First-principles data

[DFT-PBEsol] FeCoB (space group Fmmm), (110)-oriented surface, film thickness 3.6 Å: work function = 4.50 eV
[DFT (r2SCAN)] TiIrO4, (100) film, about 10 Å thick ({110} on the underlying tetragonal axes), with S for the outermost O: work function = 6.43 eV
[DFT (r2SCAN)] silver, (001)-oriented surface, film thickness 12.2 Å: work function = 4.19 eV; vs measured: work function 4.64 eV (fcc, single crystal, (001) face)
[DFT (LDA)] rock-salt indium nitride (space group Fm-3m), (110)-oriented surface, film thickness 11.7 Å: work function = 4.83 eV
[r²SCAN+rVV10] CoNiSi2 (space group P2_1), (001)-oriented surface, film thickness 8.8 Å: work function = 4.81 eV
[DFT-PBE] cobalt monophosphide, thin (001)-oriented layer, around 11 angstroms thick, outermost phosphorus swapped out for boron: work function = 4.79 eV
[DFT-PBE] indium, thin (001)-oriented layer, around 7 angstroms thick, outermost indium swapped out for nickel: work function = 4.06 eV
[DFT-PBE] SnGeS2TeSe, 2D sheet: work function = 5.21 eV
[HSEsol] Ti2CrN3 (space group Immm), (010)-oriented surface, film thickness 8.3 Å (remark: doubtful: this k-mesh is coarse for a metal): work function = 3.23 eV
[DFT (LDA)] Ta2PdS6 (space group C2/m), 2D sheet, 2 monolayers: work function = 5.80 eV
[DFT (LDA)] marcasite-type nickel diantimonide, (010)-oriented surface, film thickness 6.4 Å: work function = 4.56 eV
[DFT (r2SCAN)] TiPtSi (space group Pnma), (010) surface, 9.5 Å film: work function = 4.71 eV
[DFT-PBE] BaNiS2 (space group P4/nmm), (100)-oriented surface, film thickness 4.4 Å: work function = 3.71 eV
[DFT-PBE] PdAu2, thin (001)-oriented layer, film thickness ~12 Å: work function = 5.14 eV
[WC] CaAg (space group Cmcm), (001) surface, 4.7 Å film: work function = 3.19 eV
[DFT-PBE] Pd2GeSi (space group P21/m), (010) surface, 5.2 Å film: work function = 4.40 eV